Computed values

compound  case  method  remark  initial-state Zn 1s core-level binding energy shift relative to the Zn average in the defect-free film [eV]  Zn 1s binding energy shift without final-state effects, relative to the same atom in the absence of the defect [eV]
amorphous InGaZnO4  Zn atom (bonded to 4 O; to 5 O without the defect; 3.50 Å from the defect) at an O vacancy holding one H (charge -1; as H on metal; the missing O was bonded to 1 In, 2 Ga and 1 Zn; nearest metals Zn at 1.8 Å, Ga at 2.2 Å, Ga at 2.4 Å, In at 2.5 Å and Ga at 2.9 Å)  DFT (r2SCAN)  not checked against measurements; a learned potential made the glass; it may ionize in a larger cell; metals trap two of the electrons, and in HSE06 such forms are almost never as stable as charge +1; includes a lasting rearrangement of the glass; without the cell's charged background, about 0.2 eV higher per unit of positive charge; with the core hole its sign may differ  -0.13  -0.02